formula & system & method & remark & result \\
\hline
unsaturated bond on a Si atom bonded to three other Si atoms, close to the interface of HfO2 on Si(001) & 0.7 Å into the Si from interface 2, the lower (001) face of Si against HfO2, total charge 0, reaction: Si• + HCl → Si-Cl + H & HISS & one path at one site in one model; the bonds that change differ from those named; the released atom ends up bonded, not free; an end point may not be fully relaxed; not checked against measurements & forward barrier 0.19 eV \\
vacant O site near the boundary between non-crystalline HfO2 and non-crystalline InGaZnO4 & 6.7 Å into the amorphous InGaZnO4 from interface 2, total charge +2, reaction: H in the O vacancy + H on a nearby anion → the vacancy + H2 & hybrid DFT (HSE06) & one path at one site in one model; the reactants have a lower arrangement; not checked against measurements & forward barrier 1.26 eV; reaction energy (final less initial state) 1.24 eV \\
trivalent silicon defect bonded to three oxygen atoms near the SiO2/Si(001) interface in model 2 & 2.6 Å into the amorphous SiO2 from interface 1, total charge 0, reaction: Si• + H2 → Si-H + H & r2SCAN+rVV10 & one path at one site in one model; the reactants have a lower arrangement; the same calculation in HSE06 missed its lab check & forward barrier 0.40 eV \\
O vacancy near the interface of HfO2/SiO2 on Si(001) (model 2) & 0.8 Å into the amorphous SiO2 from interface 1, the upper (001) face of Si against SiO2, total charge 0, reaction: Si-Si + H2O → Si-OH + H-Si & hybrid DFT (HSE06) & one path at one site in one model; not checked against measurements & forward barrier 1.06 eV; reverse barrier 2.75 eV; reaction energy (final less initial state) -1.69 eV \\
Si2N2O on Si(001) & Si dangling bond (backed by three Si, a centre of the Pb family) near the interface, 0.8 Å into the Si from interface 1, total charge 0, reaction: Si-H + H′2 → Si-H′ + HH′ & hybrid DFT (HSE06) & one path at one site in one model; this method missed its lab check & forward barrier 2.41 eV; reverse barrier 2.51 eV; reaction energy (final less initial state) -0.11 eV \\
N dangling bond (backed by three Ga) near the interface of SiO2 on the polar faces of GaN & 0.8 Å into the GaN from interface 2, the N face, (000-1), of GaN against SiO2, total charge 0, reaction: N• + H2 → N-H + H & hybrid DFT (HSE06) & one path at one site in one model; a higher saddle may be missing; not checked against measurements & forward barrier 0.65 eV; reverse barrier 1.12 eV \\
a regular O atom near the interface of amorphous Al2O3 on amorphous InGaZnO4 & 0.6 Å into the amorphous Al2O3 from interface 1, total charge +1, reaction: O-H → H on another O, sought towards the channel's middle & hybrid DFT (HSE06) & one path at one site in one model; not checked against measurements & forward barrier 0.53 eV; reverse barrier 1.66 eV; reaction energy (final less initial state) -1.13 eV \\
Si(001)/Si4O5N2 system & Si dangling bond (backed by three Si, a centre of the Pb family) near the interface, 0.9 Å into the Si from interface 1, total charge 0, reaction: Si-H → bare Si + H on a nearby anion & RPBE & one path at one site in one model; the same calculation in HSE06 missed its lab check & forward barrier 1.87 eV; reverse barrier 0.49 eV; reaction energy (final less initial state) 1.38 eV \\
N3≡Ga• dangling bond near the Si3N4/Al0.25Ga0.75N polar-face interfaces & 0.6 Å into the Al0.25Ga0.75N from interface 1, the metal face, (0001), of Al0.25Ga0.75N against Si3N4, total charge 0, reaction: Ga• + H2 → Ga-H + H & hybrid DFT (HSE06) & one path at one site in one model; the released atom ends up bonded, not free; an end point may not be fully relaxed; more than one step, with one saddle converged; the path dips below its start; not checked against measurements & forward barrier 0.37 eV \\
oxygen vacancy near the a-SiO2/a-InGaZnO4 interface (model 2) & 2.3 Å into the amorphous InGaZnO4 from interface 1, total charge 0, reaction: the O vacancy + H2 → 2 H on its cations & hybrid DFT (HSE06) & one path at one site in one model; not checked against measurements & forward barrier 0.94 eV; reverse barrier 1.70 eV; reaction energy (final less initial state) -0.75 eV \\
regular Al-O bond near the interface of Al2O3 on Ga-terminated GaAs(001) & 1.2 Å into the amorphous Al2O3 from interface 1, the upper cation-terminated (001) face of GaAs against Al2O3, total charge 0, reaction: Al-O + H2O → Al-OH + H-O & r2SCAN+rVV10 & one path at one site in one model; not checked against measurements & forward barrier 1.02 eV; reverse barrier 0.09 eV; reaction energy (final less initial state) 0.93 eV \\
a C dangling bond (backed by three Si) near the interface of SiO2 on the polar faces of 4H-SiC & 0.8 Å into the 4H-SiC from interface 2, the C face, (000-1), of 4H-SiC against SiO2, total charge +1, reaction: C-H + H in a bond of the channel → bare C + H2 & hybrid DFT (HSE06) & one path at one site in one model; an end point may not be fully relaxed; more than one step, with one saddle converged; the path dips below its start; this method missed its lab check & forward barrier 2.11 eV \\